Relaxed structures from a DFT study of the gas-phase oxidative addition NiCl2 + SiH2Cl2 → NiH(SiHCl2)Cl2

They can include metastable forms and fragments. Learned potentials proposed many of the starting structures.

A free molecule (4 Cl, 2 H, 1 Ni and 1 Si atoms, singlet), relaxed in ωB97X-D3(BJ):
8
pbc="F F F"
Ni 0.726 -0.025 -0.999
Cl 1.359 -1.776 -0.038
Cl 0.129 1.812 -1.748
Cl -2.504 0.639 0.331
Si -0.74 -0.188 0.897
H -1.049 -1.488 1.498
Cl 0.275 1.007 2.178
H 1.803 0.021 -2.119
